Relaxed structures from a DFT study of interstitial O near the interface of ZrO2/SiO2 on Si(001)

They can include metastable forms and reference structures, such as a clean host or a free molecule. Learned potentials proposed many of the starting structures, and made any amorphous part.

A periodic cell (H4O131Si122Zr33), relaxed in r2SCAN:
290
Lattice="10.8885 0 0 0 10.8885 0 1.0815 -0.3679 38.1182" pbc="T T T"
O 2.979 2.821 0.097
O 8.365 8.122 0.241
Si 9.508 9.276 0.297
Si 1.703 1.823 0.4
Si 2.037 7.035 0.408
Si 7.224 6.991 0.495
Si 4.138 9.388 0.452
Si 7.52 1.815 0.621
Si 9.2 3.585 0.638
Si 4.154 3.826 0.656
Si 2.873 0.087 1.626
Si 0.284 8.149 1.583
Si 8.518 0.028 1.738
Si 8.32 5.396 1.817
Si 3.026 5.488 1.844
Si 5.669 8.203 1.778
Si 5.763 2.713 1.909
Si 0.16 2.788 1.852
Si 9.805 6.798 3.03
Si 1.571 9.559 3.022
Si 4.286 1.328 3.103
Si 7.07 9.58 3.084
Si 9.835 1.316 3.204
Si 1.564 4.165 3.152
Si 4.38 6.835 3.196
Si 7.008 4.137 3.275
Si 2.946 2.743 4.449
Si 2.947 8.224 4.436
Si 8.434 8.174 4.41
Si 0.289 -0.036 4.522
Si 5.67 -0.005 4.47
Si 8.427 2.719 4.508
Si 0.221 5.503 4.503
Si 5.677 5.492 4.604
Si 7.025 1.374 5.827
Si 1.597 6.864 5.822
Si 4.316 9.538 5.847
Si 9.768 9.511 5.831
Si 1.626 1.375 5.85
Si 4.281 4.093 5.856
Si 9.775 4.102 5.859
Si 7.092 6.856 5.867
Si 2.979 0.028 7.221
Si 8.397 0.005 7.162
Si 0.251 2.735 7.205
Si 5.672 2.739 7.184
Si 2.936 5.487 7.182
Si 8.418 5.461 7.225
Si 0.234 8.174 7.207
Si 5.694 8.192 7.212
Si 9.743 1.368 8.535
Si 1.597 4.129 8.55
Si 4.346 1.394 8.574
Si 7.023 4.092 8.554
Si 4.32 6.811 8.553
Si 9.775 6.823 8.587
Si 1.595 9.537 8.554
Si 7.061 9.561 8.559
Si 5.722 0.038 9.92
Si 11.083 -0.013 9.887
Si 8.371 2.715 9.905
Si 2.989 2.797 9.892
Si 5.672 5.449 9.922
Si 11.125 5.455 9.936
Si 2.975 8.188 9.91
Si 8.397 8.189 9.931
Si 1.59 1.392 11.124
Si 9.708 4.095 11.245
Si 4.379 9.548 11.245
Si 7.05 1.37 11.343
Si 4.344 4.111 11.335
Si 1.608 6.829 11.272
Si 7.015 6.827 11.274
Si 9.73 9.546 11.325
Si 2.994 0.097 12.453
Si 11.083 2.666 12.482
Si 8.364 5.471 12.627
Si 11.133 8.181 12.634
Si 5.702 2.735 12.719
Si 2.986 5.521 12.658
Si 5.702 8.193 12.678
Si 8.35 -0.029 12.751
Si 1.548 4.05 13.763
Si 1.693 9.618 13.793
Si 4.302 1.318 13.992
Si 9.805 1.337 13.978
Si 9.753 6.824 13.987
Si 7.036 4.133 14.082
Si 4.274 6.929 14.092
Si 7.017 9.493 14.206
Si 2.64 2.522 15.117
Si 10.961 5.194 15.128
Si 0.576 0.191 15.209
Si 8.75 2.982 15.24
Si 3.295 8.775 15.269
Si 5.11 10.404 15.302
Si 5.865 5.776 15.359
Si 8.252 7.858 15.505
O 1.585 1.395 15.665
O 9.87 4.092 15.735
O 7.073 6.775 15.82
H 0.869 5.823 16.205
O 3.068 3.346 16.45
O 8.186 2.208 16.564
O 11.206 10.242 16.599
H 5.388 -0.056 16.703
O 2.493 8.634 16.726
O 5.108 5.421 16.758
O 8.92 8.129 16.986
Si 1.29 9.355 17.571
O 6.479 3.578 17.938
Si 2.59 3.398 17.996
O 10.024 5.932 18.008
Si 7.863 2.744 18.056
O 1.067 3.996 18.106
Si 5.308 4.67 18.166
Si 9.785 7.522 18.229
O 11.229 8.251 18.272
O 2.667 1.912 18.601
O 9.227 3.497 18.55
O 3.824 4.224 18.681
Si 10.503 4.522 18.674
O 1.982 10.264 18.713
O 7.454 1.53 19.012
O 5.928 5.609 19.33
Si 2.065 0.762 19.546
O 8.99 7.758 19.65
O 11.451 1.26 19.925
O 6.639 10.113 20.01
O 10.74 4.79 20.242
Si 7.528 0.569 20.294
O 9.119 0.26 20.48
Si 6.374 5.221 20.841
O 2.945 0.575 20.884
Si 10.385 1.034 21.095
O 7.825 4.575 21.098
Si 9.188 8.025 21.244
Zr 5.958 8.834 21.343
O 5.294 4.166 21.473
O 6.352 6.685 21.555
O 10.38 8.976 21.578
O 7.071 1.233 21.686
O 3.258 5.761 21.72
O 10.025 2.426 21.911
Zr 9.721 4.485 21.851
O 4.109 8.243 21.94
O 9.321 6.625 22.107
O 7.849 8.62 22.059
O 2.858 3.148 22.183
Si 3.901 4.366 22.235
O 1.519 7.658 22.228
O 11.039 0.292 22.385
Si 2.997 7.177 22.441
O 5.32 10.329 22.618
Zr 3.16 1.027 22.803
O 11.301 4.836 23.183
Zr 0.664 9.224 23.174
O 2.555 9.957 23.343
Zr 7.579 6.658 23.38
Zr 6.581 0.87 23.587
O 4.891 1.979 23.648
O 1.608 1.815 23.799
O 3.861 4.588 23.893
O 6.463 5.031 23.896
Zr 10.426 1.542 24.024
O 8.858 4.887 23.981
O 8.41 2.009 24.056
O 3.329 7.199 24.11
O 5.872 7.64 24.102
Zr 1.85 3.838 24.198
Zr 4.414 9.211 24.199
Zr 10.421 6.029 24.809
O 8.725 7.476 24.844
O 11.455 7.841 24.759
O 10.63 10.609 24.814
O 6.238 10.153 24.934
O 3.714 0.321 25.143
Zr 7.517 3.635 25.108
Zr 5.021 5.948 25.064
O 10.978 3.112 25.303
O 1.379 5.475 25.545
O 6.584 1.687 25.612
Zr 4.532 2.223 25.791
O 2.705 3.036 25.962
O 5.59 4.027 26.023
Zr 2.129 7.317 26.117
O 3.715 8.762 26.118
O 6.7 6.285 26.41
O 3.757 6.032 26.619
O 8.589 9.78 26.593
O 9.774 6.011 26.691
Zr 6.789 -0.225 26.829
Zr 8.291 7.606 26.859
Zr 10.507 10.425 26.892
O 1.467 0.803 26.971
O 8.001 3.764 27.011
O 1.281 9.141 26.984
Zr 3.024 10.473 27.007
O 9.919 1.482 27.099
Zr 0.925 2.756 27.206
O 4.714 0.889 27.429
O 6.479 8.832 27.669
Zr 6.498 4.925 27.994
O 9.974 7.975 28.11
O 1.866 6.869 28.172
O 7.276 1.135 28.278
O 10.389 3.946 28.305
O 2.239 3.769 28.418
Zr 8.899 2.495 28.52
O 4.892 3.678 28.551
Zr 3.355 5.479 28.624
O 8.014 6.217 28.664
Zr 9.954 5.893 28.873
O 5.209 6.401 28.982
O 2.793 9.68 28.995
O 10.597 10.359 29.005
Zr 0.829 8.538 29.117
Zr 5.59 1.871 29.286
O 11.714 1.895 29.5
O 7.302 3.487 29.512
Zr 5.799 8.339 29.534
O 5.404 10.505 29.783
O 3.688 1.508 29.98
Zr 2.298 2.967 30.323
O 11.036 6.982 30.263
O 9.204 1.863 30.438
O 2.831 5.131 30.505
O 7.42 8.281 30.546
Zr 3.596 10.367 30.664
Zr 10.851 0.498 30.756
O 9.553 4.657 30.904
O 0.925 9.392 31.037
O 4.445 8.498 31.067
O 5.849 2.45 31.315
Zr 7.906 3.262 31.541
O 1.906 0.89 31.758
O 1.043 3.687 31.855
O 3.506 3.379 32.147
Si 10.572 4.521 32.141
Si 7.711 8.459 32.126
O 7.062 4.977 32.191
Zr 11.173 7.915 32.333
O 2.427 7.216 32.431
O 9.174 7.907 32.41
O 9.854 0.119 32.489
O 7.435 9.993 32.539
Si 4.81 2.55 32.555
Zr 2.526 5.184 32.636
O 7.792 1.754 32.822
O 11.228 5.845 32.784
O 6.507 7.619 32.92
O 3.13 9.829 32.87
O 4.229 1.08 32.956
Si 8.382 0.293 33.141
Si 2.699 0.477 33.135
O 4.752 5.95 33.157
Zr 4.081 7.979 33.159
O 9.76 3.636 33.27
Si 6.402 5.965 33.253
O 5.462 3.27 33.842
O 11.242 8.764 34.136
O 1.922 0.81 34.478
O 2.434 5.227 34.608
O 7.271 5.867 34.63
O 8.221 0.145 34.769
Si 9.999 3.489 34.921
O 3.435 7.626 35.024
O 11.523 2.92 35.257
O 3.496 2.594 35.4
Si 5.11 2.875 35.382
O 9.296 7.522 35.417
O 8.81 2.567 35.474
O 9.684 4.965 35.489
Si 1.979 2.001 35.59
Si 8.526 6.112 35.641
Si 2.458 6.466 35.65
Si 10.791 8.178 35.565
O 6.185 1.697 35.713
Si 7.792 1.337 35.779
O 11.846 7.011 35.936
O 5.384 4.219 36.305
O 10.843 9.248 36.82
O 1.968 1.343 37.074
O 2.876 5.894 37.117
O 7.888 6.088 37.131
O 8.088 0.87 37.29
H 5.863 9.574 37.349
H 10.731 3.635 37.414
O 6.215 3.791 37.467
O 4.138 7.874 38.112

A periodic cell (H4O131Si122Zr33), relaxed in r2SCAN:
290
Lattice="10.8885 0 0 0 10.8885 0 1.0815 -0.3679 38.1182" pbc="T T T"
O 2.898 2.727 0.261
Si 4.066 3.861 0.268
Si 2.071 7.022 0.316
O 8.411 8.167 0.342
Si 9.564 9.312 0.333
Si 1.645 1.702 0.428
Si 4.175 9.386 0.407
Si 7.32 6.974 0.494
Si 7.577 1.813 0.551
Si 9.275 3.573 0.618
Si 0.335 8.128 1.592
Si 2.905 0.04 1.65
Si 5.737 2.793 1.675
Si 3.073 5.462 1.749
Si 5.705 8.183 1.744
Si 8.53 0.048 1.774
Si 8.402 5.375 1.833
Si 0.16 2.741 1.901
Si 4.34 1.381 2.992
Si 9.862 6.79 3.028
Si 1.606 9.523 3.031
Si 1.619 4.148 3.089
Si 4.399 6.807 3.133
Si 7.087 9.565 3.062
Si 9.832 1.302 3.249
Si 6.991 4.108 3.178
Si 5.688 0.024 4.42
Si 2.99 2.731 4.415
Si 2.98 8.186 4.434
Si 8.462 8.162 4.405
Si 8.399 2.716 4.499
Si 0.274 5.475 4.487
Si 0.313 10.824 4.533
Si 5.697 5.466 4.559
Si 1.656 1.367 5.821
Si 7.033 1.358 5.822
Si 4.307 4.08 5.832
Si 9.786 4.093 5.824
Si 1.628 6.837 5.818
Si 7.106 6.833 5.832
Si 4.343 9.545 5.802
Si 9.789 9.491 5.832
Si 2.998 0.014 7.208
Si 8.413 -0.011 7.164
Si 0.264 2.72 7.184
Si 5.683 2.725 7.187
Si 8.435 5.449 7.213
Si 2.963 5.462 7.185
Si 0.255 8.149 7.21
Si 5.714 8.186 7.186
Si 9.762 1.355 8.523
Si 1.608 4.108 8.539
Si 7.043 4.079 8.543
Si 4.343 6.805 8.537
Si 1.614 9.524 8.542
Si 4.354 1.378 8.569
Si 9.786 6.805 8.583
Si 7.074 9.541 8.551
Si 5.733 0.021 9.921
Si 11.098 -0.03 9.888
Si 8.387 2.699 9.909
Si 2.993 2.776 9.9
Si 5.689 5.438 9.92
Si 11.136 5.434 9.938
Si 2.991 8.173 9.909
Si 8.408 8.169 9.938
Si 1.597 1.372 11.134
Si 4.39 9.532 11.245
Si 7.061 1.353 11.341
Si 4.354 4.099 11.331
Si 9.72 4.078 11.25
Si 1.621 6.814 11.265
Si 7.026 6.807 11.281
Si 9.743 9.53 11.323
Si 3.001 0.076 12.472
Si 11.09 2.646 12.506
Si 8.37 5.444 12.648
Si 11.142 8.158 12.641
Si 5.711 2.721 12.726
Si 2.993 5.509 12.666
Si 5.71 8.178 12.689
Si 8.359 -0.048 12.757
Si 1.556 4.04 13.773
Si 1.698 9.592 13.801
Si 4.31 1.306 13.999
Si 9.805 1.314 13.991
Si 9.762 6.801 13.992
Si 7.038 4.109 14.104
Si 4.275 6.925 14.097
Si 7.026 9.475 14.21
Si 2.645 2.515 15.141
Si 0.577 0.163 15.232
Si 10.968 5.175 15.156
Si 8.745 2.944 15.288
Si 3.3 8.773 15.304
Si 5.128 10.4 15.316
Si 5.856 5.764 15.383
Si 8.266 7.839 15.523
O 1.587 1.374 15.635
O 9.874 4.064 15.718
O 7.082 6.756 15.798
H 0.881 5.809 16.221
O 3.052 3.324 16.472
O 8.191 2.164 16.599
O 11.22 10.225 16.613
H 5.421 -0.055 16.709
O 2.508 8.651 16.748
O 5.071 5.441 16.758
O 8.941 8.119 16.978
Si 1.3 9.357 17.624
O 6.477 3.604 17.836
Si 2.572 3.384 18.034
O 10.022 5.92 17.984
Si 7.834 2.748 18.091
O 1.052 3.993 18.098
Si 5.302 4.672 18.172
Si 9.788 7.506 18.251
O 11.241 8.226 18.264
O 9.213 3.499 18.534
O 2.638 1.9 18.628
O 3.821 4.214 18.676
Si 10.491 4.521 18.702
O 1.976 10.274 18.75
O 7.352 1.592 19.072
O 5.944 5.601 19.309
Si 2.052 0.767 19.625
O 8.979 7.761 19.636
O 11.428 1.252 19.961
O 6.578 10.142 20.039
O 10.731 4.803 20.249
Si 7.471 0.59 20.344
O 9.075 0.303 20.427
O 2.932 0.595 20.945
Si 6.369 5.257 20.85
Si 10.326 1.048 21.113
O 7.814 4.591 21.078
Si 9.181 8.053 21.241
Zr 5.915 8.887 21.428
O 5.265 4.217 21.457
O 6.356 6.735 21.517
O 10.392 8.998 21.514
O 3.213 5.792 21.676
O 7.054 1.219 21.753
O 4.055 8.264 21.761
O 9.974 2.452 21.902
Zr 9.704 4.505 21.887
O 9.311 6.649 22.091
O 7.86 8.657 22.058
O 2.859 3.172 22.202
Si 3.873 4.418 22.23
O 1.492 7.703 22.197
O 10.921 0.293 22.415
Si 2.978 7.228 22.381
O 5.22 10.396 22.677
Zr 3.194 1.074 22.892
O 11.279 4.836 23.192
Zr 11.526 9.244 23.17
Zr 7.573 6.72 23.372
O 2.522 9.984 23.386
Zr 6.51 0.909 23.676
O 4.88 2.05 23.714
O 1.56 1.823 23.775
O 6.443 5.108 23.844
O 3.818 4.687 23.867
O 8.831 4.896 23.96
O 5.844 7.724 24.017
Zr 10.383 1.557 24.059
O 8.358 2.037 24.089
O 3.318 7.281 24.052
Zr 1.855 3.836 24.211
Zr 4.366 9.284 24.279
O 11.416 7.83 24.727
Zr 10.384 6.011 24.839
O 10.595 10.629 24.838
O 8.706 7.474 24.859
Zr 4.997 6.012 25.02
O 6.221 10.159 24.977
Zr 7.471 3.667 25.086
O 3.716 0.354 25.214
O 10.958 3.127 25.316
O 1.352 5.48 25.552
O 6.536 1.697 25.701
O 2.697 3.03 25.93
O 5.568 4.092 25.927
Zr 4.556 2.275 26.119
Zr 2.078 7.332 26.085
O 3.676 8.745 26.148
O 6.662 6.276 26.381
O 3.708 6.037 26.57
O 8.555 9.745 26.631
O 9.732 5.99 26.71
Zr 8.245 7.587 26.884
Zr 10.45 10.445 26.919
Zr 6.73 10.616 26.901
O 1.446 0.808 26.993
O 7.976 3.746 26.993
O 1.206 9.128 26.98
O 9.898 1.504 27.127
Zr 2.971 10.441 27.058
Zr 0.892 2.748 27.223
O 4.745 0.664 27.527
O 6.431 8.756 27.695
Zr 6.431 4.83 27.927
O 1.793 6.859 28.139
O 4.983 3.243 28.171
O 9.897 7.929 28.162
O 7.312 1.059 28.332
O 2.32 3.648 28.379
O 10.375 3.952 28.363
Zr 8.863 2.486 28.578
Zr 3.207 5.476 28.561
O 7.912 6.18 28.656
Zr 9.87 5.887 28.928
O 5.129 6.197 28.955
O 2.74 9.619 29.001
O 10.542 10.348 29.012
Zr 11.648 8.529 29.135
Zr 5.608 1.692 29.401
O 11.698 1.86 29.502
O 7.218 3.462 29.537
Zr 5.819 8.156 29.559
O 5.445 10.431 29.863
O 3.681 1.433 30.018
O 11.009 6.963 30.274
Zr 2.272 2.91 30.362
O 2.671 5.036 30.403
O 9.174 1.872 30.469
O 7.487 8.293 30.497
Zr 3.607 10.246 30.684
Zr 10.851 0.495 30.778
O 9.402 4.683 30.974
O 4.434 8.369 30.981
O 0.883 9.409 31.029
O 5.752 2.519 31.406
Zr 7.783 3.314 31.587
O 1.92 0.842 31.822
O 0.911 3.68 31.767
Si 7.753 8.486 32.081
O 3.377 3.341 32.22
Si 10.489 4.528 32.162
O 4.307 5.924 32.349
O 6.944 4.909 32.412
O 9.21 8.003 32.447
Zr 11.214 7.954 32.384
O 9.858 0.157 32.506
Zr 2.429 5.26 32.533
O 2.273 7.314 32.507
O 7.429 10.021 32.496
Si 4.73 2.627 32.678
O 11.107 5.868 32.788
O 6.617 7.567 32.838
O 3.294 9.79 32.801
O 7.76 1.78 32.868
Si 8.372 0.312 33.108
O 4.248 1.138 33.122
Si 2.784 0.392 33.156
Zr 4.207 7.698 33.191
O 9.784 3.64 33.366
Si 6.637 6.029 33.539
O 5.355 3.34 34.015
O 11.313 8.829 34.216
O 2.017 0.655 34.542
O 7.908 5.826 34.525
O 5.351 6.28 34.452
O 2.382 5.256 34.569
O 8.287 0.141 34.749
Si 10.109 3.451 34.968
O 3.317 7.737 35.029
O 11.578 2.765 35.307
Si 5.118 2.832 35.529
Si 2.018 1.849 35.625
O 3.517 2.494 35.618
O 8.862 2.602 35.565
Si 2.491 6.482 35.596
Si 10.957 8.255 35.648
Si 7.863 1.328 35.741
O 6.258 1.665 35.744
O 10.031 4.906 35.684
Si 8.893 6.075 35.727
O 9.485 7.563 35.652
O 1.057 7.074 36.131
O 5.434 3.827 36.819
O 10.96 9.346 36.916
O 1.923 1.187 37.135
O 2.981 5.845 37.063
O 8.079 5.968 37.164
O 8.186 0.804 37.257
H 5.896 9.603 37.323
H 10.928 3.635 37.452
O 4.161 7.885 38.11

A periodic cell (H4O131Si122Zr33, charge -2), relaxed in r2SCAN:
290
Lattice="10.8885 0 0 0 10.8885 0 1.0815 -0.3679 38.1182" pbc="T T T"
O 2.903 2.705 0.229
Si 4.067 3.849 0.299
Si 2.058 7.014 0.349
O 8.4 8.165 0.311
Si 1.647 1.691 0.446
Si 9.561 9.307 0.368
Si 4.159 9.37 0.43
Si 7.312 6.973 0.499
Si 7.568 1.803 0.584
Si 9.262 3.557 0.648
Si 0.324 8.12 1.584
Si 2.893 0.029 1.652
Si 5.729 2.784 1.671
Si 3.07 5.451 1.739
Si 5.697 8.168 1.741
Si 8.527 0.036 1.775
Si 8.386 5.376 1.826
Si 0.163 2.728 1.9
Si 4.333 1.37 3.001
Si 9.852 6.783 3.037
Si 1.596 9.509 3.039
Si 1.614 4.142 3.1
Si 4.394 6.792 3.14
Si 7.077 9.556 3.07
Si 6.985 4.101 3.18
Si 9.83 1.292 3.254
Si 5.678 0.011 4.415
Si 2.982 2.724 4.405
Si 2.975 8.173 4.423
Si 8.454 8.154 4.397
Si 8.395 2.707 4.485
Si 0.269 5.47 4.479
Si 0.308 10.815 4.529
Si 5.693 5.458 4.556
Si 7.027 1.349 5.817
Si 1.654 1.359 5.821
Si 4.301 4.07 5.832
Si 9.78 4.084 5.821
Si 1.622 6.829 5.818
Si 7.103 6.826 5.835
Si 4.335 9.532 5.803
Si 9.781 9.482 5.832
Si 2.993 0.005 7.198
Si 8.406 -0.018 7.152
Si 0.258 2.712 7.171
Si 5.678 2.716 7.174
Si 8.432 5.441 7.203
Si 2.957 5.455 7.173
Si 0.25 8.141 7.2
Si 5.708 8.177 7.176
Si 9.758 1.346 8.518
Si 1.603 4.101 8.533
Si 7.038 4.069 8.538
Si 4.336 6.796 8.533
Si 1.608 9.515 8.539
Si 7.069 9.534 8.547
Si 4.352 1.369 8.564
Si 9.783 6.795 8.579
Si 5.729 0.013 9.909
Si 11.093 -0.037 9.875
Si 8.383 2.692 9.894
Si 2.989 2.769 9.885
Si 5.684 5.43 9.906
Si 11.132 5.425 9.928
Si 2.986 8.165 9.897
Si 8.405 8.162 9.925
Si 1.592 1.367 11.126
Si 9.715 4.068 11.244
Si 4.384 9.526 11.239
Si 7.058 1.347 11.332
Si 4.35 4.092 11.322
Si 1.617 6.805 11.261
Si 7.022 6.799 11.272
Si 9.74 9.522 11.316
Si 2.996 0.071 12.454
Si 11.086 2.64 12.489
Si 8.365 5.438 12.63
Si 11.14 8.153 12.628
Si 8.357 -0.053 12.743
Si 5.708 2.714 12.711
Si 2.991 5.501 12.654
Si 5.705 8.17 12.672
Si 1.554 4.029 13.766
Si 1.693 9.591 13.797
Si 4.305 1.3 13.987
Si 9.802 1.311 13.986
Si 9.757 6.796 13.982
Si 7.034 4.104 14.095
Si 4.276 6.915 14.092
Si 7.024 9.467 14.198
Si 2.644 2.503 15.125
Si 10.959 5.166 15.133
Si 0.574 0.162 15.215
Si 8.742 2.943 15.267
Si 3.299 8.767 15.283
Si 5.122 10.388 15.295
Si 5.858 5.758 15.364
Si 8.26 7.833 15.503
O 1.588 1.368 15.644
O 9.868 4.061 15.725
O 7.078 6.751 15.809
H 0.867 5.799 16.206
O 3.055 3.309 16.468
O 8.192 2.167 16.593
O 11.215 10.231 16.61
H 5.406 -0.069 16.692
O 2.511 8.655 16.744
O 5.079 5.426 16.752
O 8.936 8.113 16.97
Si 1.3 9.359 17.604
O 6.477 3.591 17.863
Si 2.575 3.378 18.021
O 10.021 5.921 17.999
Si 7.841 2.739 18.08
O 1.055 3.991 18.104
Si 5.303 4.667 18.163
Si 9.788 7.511 18.236
O 11.24 8.229 18.259
O 9.215 3.493 18.543
O 2.635 1.901 18.638
O 3.821 4.209 18.673
Si 10.493 4.516 18.695
O 1.968 10.27 18.75
O 7.374 1.576 19.067
O 5.937 5.598 19.31
Si 2.046 0.761 19.619
O 8.986 7.77 19.633
O 11.423 1.247 19.967
O 6.578 10.139 20.051
O 10.732 4.79 20.25
Si 7.473 0.588 20.346
O 9.073 0.291 20.454
Si 6.366 5.253 20.846
O 2.922 0.593 20.948
Si 10.328 1.044 21.124
O 7.811 4.589 21.084
Si 9.183 8.051 21.236
Zr 5.913 8.88 21.433
O 5.262 4.216 21.462
O 6.355 6.73 21.517
O 10.39 8.996 21.53
O 3.208 5.792 21.679
O 4.049 8.259 21.727
O 7.046 1.225 21.75
O 9.973 2.447 21.912
Zr 9.705 4.502 21.882
O 9.312 6.645 22.085
O 7.861 8.65 22.058
O 2.856 3.173 22.206
Si 3.87 4.419 22.233
O 1.493 7.703 22.203
O 10.928 0.293 22.425
Si 2.98 7.233 22.377
O 5.217 10.392 22.681
Zr 3.193 1.073 22.89
O 11.277 4.831 23.195
Zr 11.527 9.244 23.18
Zr 7.577 6.719 23.37
O 2.527 9.981 23.392
Zr 6.507 0.911 23.676
O 4.879 2.049 23.704
O 1.562 1.821 23.78
O 6.442 5.11 23.844
O 3.817 4.691 23.869
O 8.831 4.896 23.963
O 3.328 7.291 24.045
O 5.848 7.732 24.008
Zr 10.385 1.556 24.073
O 8.358 2.032 24.093
Zr 1.856 3.835 24.216
Zr 4.37 9.295 24.296
O 11.417 7.829 24.731
Zr 10.382 6.01 24.844
O 10.595 10.626 24.845
O 8.707 7.476 24.857
Zr 5 6.018 25.021
O 6.228 10.164 24.98
Zr 7.469 3.668 25.088
O 3.724 0.352 25.22
O 10.962 3.125 25.324
O 1.354 5.481 25.552
O 6.53 1.703 25.699
O 2.701 3.029 25.928
O 5.567 4.096 25.928
Zr 4.557 2.279 26.138
Zr 2.081 7.333 26.093
O 3.679 8.745 26.157
O 6.664 6.28 26.377
O 3.709 6.038 26.563
O 8.554 9.748 26.636
O 9.732 5.993 26.712
Zr 8.247 7.591 26.89
Zr 10.449 10.444 26.936
Zr 6.728 10.623 26.912
O 1.449 0.806 26.988
O 7.981 3.752 26.988
O 1.209 9.129 26.982
O 9.899 1.503 27.134
Zr 2.971 10.439 27.075
Zr 0.897 2.746 27.242
O 4.748 0.661 27.533
O 6.421 8.761 27.691
Zr 6.437 4.829 27.931
O 1.808 6.868 28.137
O 4.997 3.237 28.17
O 9.899 7.934 28.16
O 7.315 1.069 28.332
O 2.336 3.641 28.372
O 10.381 3.959 28.366
Zr 8.868 2.489 28.595
Zr 3.211 5.476 28.571
O 7.907 6.197 28.656
Zr 9.869 5.891 28.944
O 5.136 6.191 28.952
O 2.739 9.629 29.007
O 10.545 10.35 29.017
Zr 11.65 8.53 29.149
Zr 5.612 1.692 29.427
O 11.705 1.861 29.489
O 7.231 3.482 29.539
Zr 5.833 8.155 29.567
O 5.46 10.45 29.874
O 3.684 1.439 30.014
O 11.023 6.953 30.258
Zr 2.268 2.92 30.375
O 2.655 5.035 30.389
O 9.186 1.875 30.466
O 7.518 8.35 30.461
Zr 3.618 10.247 30.699
Zr 10.863 0.502 30.791
O 9.403 4.702 30.976
O 4.441 8.373 30.96
O 0.884 9.416 31.033
O 5.752 2.546 31.409
Zr 7.781 3.347 31.611
O 1.926 0.852 31.82
O 0.9 3.684 31.755
Si 7.781 8.509 32.054
O 3.374 3.343 32.212
Si 10.494 4.546 32.168
O 6.932 4.918 32.436
O 4.291 5.922 32.353
O 9.24 8.033 32.407
Zr 11.247 7.977 32.436
O 9.868 0.182 32.511
Zr 2.454 5.285 32.546
O 2.279 7.338 32.525
O 7.447 10.037 32.491
Si 4.731 2.649 32.691
O 11.107 5.889 32.785
O 6.653 7.564 32.773
O 3.306 9.803 32.794
O 7.762 1.793 32.854
Si 8.379 0.331 33.116
O 4.26 1.149 33.109
Si 2.796 0.403 33.16
Zr 4.251 7.664 33.234
O 9.786 3.655 33.367
Si 6.675 6.065 33.567
O 5.346 3.359 34.029
O 11.313 8.866 34.242
O 2.024 0.662 34.538
O 7.984 5.829 34.485
O 5.438 6.396 34.501
O 2.382 5.262 34.575
O 8.291 0.164 34.749
Si 10.116 3.463 34.978
O 3.311 7.729 35.033
O 11.578 2.759 35.296
Si 2.02 1.848 35.641
O 3.515 2.498 35.603
O 8.855 2.62 35.551
Si 5.117 2.844 35.552
Si 2.487 6.479 35.62
O 9.49 7.582 35.638
O 6.26 1.672 35.729
O 10.056 4.918 35.689
Si 8.914 6.088 35.736
Si 10.958 8.279 35.678
Si 7.866 1.343 35.76
O 1.048 7.079 36.12
O 5.435 3.826 36.836
O 10.964 9.355 36.941
O 1.927 1.181 37.135
O 2.963 5.845 37.078
O 8.082 5.975 37.15
O 8.195 0.818 37.261
H 5.884 9.593 37.349
H 10.891 3.592 37.462
O 4.147 7.876 38.106
